{"formula": "Ruddlesden-Popper TiYNaO4", "sg": "Pbcm", "case": "(211) slab, terminated by O (out of Na2O) over 2 Na (out of Na2O) and 2 O, from the bulk band edges", "xc": "HSE06", "electron affinity χ [eV]": 2.6}
{"formula": "rhombohedral ScYBa3S6", "sg": "R-3c", "case": "(12-32) slab, terminated by YS (out of Y2S3) over S, from the bulk band edges", "xc": "HSE06", "electron affinity χ [eV]": 2.3}
{"formula": "monoclinic Zn3TeSe2", "sg": "Cc", "case": "(101) slab, terminated by Zn over ZnTeSe2, from the bulk band edges", "xc": "r2SCAN+rVV10", "electron affinity χ [eV]": 3.9}
{"formula": "monoclinic WO2", "sg": "P21/c", "case": "(010) surface, ending in O over O and W, from the bulk band edges", "xc": "r2SCAN+U", "electron affinity χ [eV]": 4.8}